Computed values

We ran DFT (r2SCAN) on HoGeSi in Cmcm and found that its modulus of rigidity is 54 GPa and its E is 134 GPa.

We ran r²SCAN+rVV10 on SnI4 in P21/c and found that its modulus of rigidity is 5 GPa and its E is 13 GPa.

When YAgW2O8 in C2/m is calculated with r²SCAN+rVV10, the modulus of rigidity is 45 GPa and the E is 120 GPa.

We ran r²SCAN+U+rVV10 on Ag2MgO4 in I41/amd and found that its modulus of rigidity is 28 GPa and its E is 76 GPa.